1. hcp silver: DFT (LDA) D(E) averaged from about 0.2 eV below to about 0.2 eV above EF 0.276 states/eV per atom, ⟨vF⟩ 13.43 10⁵ m/s
2. tetragonal CaZrIr2 [P4/mmm, No. 123]: HLE17 (remark: doubtful) D(E) averaged from about 0.2 eV below to about 0.2 eV above EF 0.385 states/eV per atom, ⟨vF⟩ 4.720 10⁵ m/s
3. tetragonal LaMgPtGe2 [I-4m2, No. 119]: WC D(E) averaged from about 0.2 eV below to about 0.2 eV above EF 0.253 states/eV per atom
4. rhombohedral Zr2Ti3Ir [R-3m, No. 166]: rev-vdW-DF2 D(E) averaged from about 0.2 eV below to about 0.2 eV above EF 1.140 states/eV per atom
5. BaMg2Ge2 [I4/mmm], on the lattice of BaMg2Au2: rev-vdW-DF2 D(E) averaged from about 0.2 eV below to about 0.2 eV above EF 0.520 states/eV per atom
6. hexagonal Y3Ni2CuAl3 [P-62m, No. 189]: DFT-HSE06 D(E) averaged from about 0.2 eV below to about 0.2 eV above EF 0.512 states/eV per atom
7. orthorhombic Sr2Au2ZnSi5 [Amm2, No. 38], uniaxial strain ε = -0.5% along [100]: DFT-HSE06 D(E) averaged from about 0.2 eV below to about 0.2 eV above EF 0.323 states/eV per atom
8. tetragonal Ni2CuGa [P4/mmm, No. 123], applied [110]–[001] shear of +4.5%: DFT-HSE06 D(E) averaged from about 0.2 eV below to about 0.2 eV above EF 0.219 states/eV per atom, elastic strain energy 8.142 meV atom⁻¹, τ_shear 5.074 GPa